Within r2SCAN on HSE06 geometries, F on O's site next to interstitial H in HfO2 (Pca21) (charge -1, spin 1/2, on the O site with 3 Hf at a mean 2.10 Å, about C1 symmetry, nucleus: Hf with 6 O at 2.10 to 2.41 Å, 1 F at 2.13 Å and 1 H at 2.19 Å, 3.52 Å from the atom with the most spin) (remark: hardly checked against measurements for such a metal; this charge is never the stable one; the electron may be partly the host's own; the orbital term is left out, and may be large; the isotropic part lacks core polarization) is found to have a ¹⁷⁷Hf isotropic hyperfine parameter a_iso of 62.1 MHz and a ¹⁷⁷Hf anisotropic hyperfine parameter b (A∥ = a + 2b) of 5.96 MHz.